We ran DFT (r2SCAN) on Pd4Ag3Ga (No. 139) and found that its Drude plasma frequency is 5.17 eV, its r.m.s. Fermi speed is 8.05 ×10⁵ m/s, its ρλ is 16.0 ×10⁻¹⁶ Ω m², its lowest Drude plasma frequency is 4.93 eV, its maximum Drude plasma frequency is 5.63 eV and its electrical resistivity times electron mean free path (ρ·λ) for transport along the best axis is 13.4 ×10⁻¹⁶ Ω m².

When MgAg2Al (No. 225) is calculated with DFT (r2SCAN), the Drude plasma frequency is 7.64 eV, the r.m.s. Fermi speed is 13.7 ×10⁵ m/s and the ρλ is 11.6 ×10⁻¹⁶ Ω m².

When NiPdP (No. 129) is calculated with DFT (r2SCAN), the EFG V_zz (Ni) is 0.42 ×10²¹ V/m², the EFG asymmetry parameter η at the Ni site is 0.00, the Ni quadrupolar coupling constant C_Q (absolute value) is 1.66 MHz, the highest Ni NQR frequency is 0.831 MHz, the EFG V_zz (P) is -2.08 ×10²¹ V/m² and the EFG asymmetry parameter η at the P site is 0.00.

When K2P (R-3m) is calculated with r²SCAN+rVV10, the electron effective mass m* is 0.32 mₑ.

When C2H12GaN2O11P3 (Cc) is calculated with r²SCAN+rVV10, the energy above hull (E_hull) is 28 meV per atom, the cohesive energy is 4.50 eV/atom and the ρ is 2.39 g/cc.

We ran DFT (r2SCAN) on NaSrCd2F8 (No. 47) and found that its g(E_F) is 0.58 per eV per atom.

When K3TbDy2O6 (No. 12) is calculated with DFT (r2SCAN), the K 3p PDOS per atom integrated over occupied states is 6.0, the occupied K 3p band center relative to the valence band maximum is -12.20 eV, the Tb 5d PDOS per atom integrated over occupied states is 1.3, the occupied Tb 5d band center relative to the valence band maximum is -1.62 eV, the Dy 5d PDOS per atom integrated over occupied states is 1.3 and the occupied Dy 5d band center relative to the valence band maximum is -1.61 eV.

We ran r²SCAN+rVV10 on C16H18CuN4O12 (No. 2) and found that its effective hole mass parallel to a is 42 mₑ.

When C11H20Cl2GeN2 (No. 9) is calculated with r²SCAN+rVV10, the hole effective mass at 3° from [101] is 16 mₑ and the hole effective mass at 15° from [10−1] is 40 mₑ.

When Au4GaSb (No. 2) is calculated with DFT (r2SCAN), the R at λ = 450 nm is 75 %, the R at λ = 550 nm is 77 %, the R at λ = 633 nm is 77 % and the R at λ = 650 nm is 77 %.

We ran DFT (r2SCAN) on Ti2TaPd3 (No. 65) and found that its calculated VBM–CBM gap is 0.00 eV.

We ran DFT (r2SCAN) on TlZnSbF6 (No. 143) and found that its ab-plane hole mass is 10 mₑ and its hole effective mass along the c axis is 4.1 mₑ.

When Cr(SO4)F (No. 2) is calculated with r²SCAN+U, the bulk modulus B_0 is 61 GPa.

When Ba2PtZn6 (No. 164) is calculated with DFT (r2SCAN), the D(E_F) with spin-orbit interaction is 0.54 per eV per atom.

When TaPd6Cu (P4/mmm) is calculated with DFT (r2SCAN), the mean interband ε″ (800–2500 nm) is 24.

When Y2AgZnAs2O2 (No. 115) is calculated with DFT (r2SCAN), the Zn quadrupolar coupling constant C_Q (absolute value) is 1.08 MHz, the highest Zn NQR frequency is 0.325 MHz, the EFG V_zz (As) is 6.89 ×10²¹ V/m², the EFG asymmetry parameter η at the As site is 0.58, the As quadrupolar coupling constant C_Q (absolute value) is 51.8 MHz and the highest As NQR frequency is 27.3 MHz.